Computed values

crystal & space group & system & method & remark & result \\
\hline
tetragonal Al$_{2}$GaScN$_{4}$ & P$\bar{4}$2m, #111 & -1.6% biaxial strain parallel to (001) & GGA-PBE & - & energy relative to the unstrained cell 4.156 meV/atom; mean in-plane stress, positive in tension -3.434 GPa \\
Ge2Bi2Te5 & Cm & +1% biaxial strain in the (010) plane & GGA-PBE & - & energy relative to the unstrained cell 0.879 meV/atom; mean in-plane stress, positive in tension 0.497 GPa \\
trigonal InPO$_{4}$ & P3$_{1}$21, #152 & strained +3% in shear between [1$\bar{1}$00] and [11$\bar{2}$0] & r²SCAN & - & energy relative to the unstrained cell 0.304 meV/atom; shear stress 0.200 GPa \\
trigonal NbSiC$_{2}$ & P3m1, #156 & -1% [11$\bar{2}$0] uniaxial strain & PET-OMAD-S (machine-learned potential) & - & energy relative to the unstrained cell 0.958 meV/atom; uniaxial stress, positive in tension -2.656 GPa \\
tetragonal Al$_{4}$Cu$_{3}$Pt & P4/mmm, #123 & +3% biaxial strain parallel to (001), zero out-of-plane strain & GGA-PBEsol & doubtful & energy relative to the unstrained cell 18.64 meV/atom \\
orthorhombic GaMg$_{2}$AgSe$_{4}$ & Pmn2$_{1}$, #31 & +1.2% biaxial strain parallel to (010) & DFT-LDA & - & energy relative to the unstrained cell 1.624 meV/atom; mean in-plane stress, positive in tension 0.865 GPa \\
orthorhombic ordered W$_{0.75}$Mo$_{0.25}$O$_{3}$ & Pmm2, #25 & +0.8% biaxial strain parallel to (001) & r²SCAN & - & energy relative to the unstrained cell 2.464 meV/atom; mean in-plane stress, positive in tension 3.542 GPa \\
MgO & Pm-3n & -1% biaxial strain in the (001) plane & PET-OMAD-S (machine-learned potential) & - & energy relative to the unstrained cell 1.890 meV/atom; mean in-plane stress, positive in tension -2.095 GPa \\
Ba3Ti2SnO9 & Cmmm & +2% biaxial strain in the (001) plane & rigid-ion Morse (force field) & - & energy relative to the unstrained cell 7.631 meV/atom; mean in-plane stress, positive in tension 4.471 GPa \\
HfTi2N3 & P-3m1 & -1.6% biaxial strain in the (11-20) plane & MACE-MPA-0 (machine-learned potential) & - & energy relative to the unstrained cell 8.477 meV/atom; mean in-plane stress, positive in tension -8.465 GPa \\
W3Mo & R-3m & -1% biaxial strain in the (0001) plane & MACE-MPA-0 (machine-learned potential) & - & energy relative to the unstrained cell 5.350 meV/atom; mean in-plane stress, positive in tension -5.480 GPa \\
CdZnGe4O10 & Amm2 & -0.8% biaxial strain in the (001) plane & GGA-PBEsol & - & energy relative to the unstrained cell 0.928 meV/atom; mean in-plane stress, positive in tension -1.496 GPa \\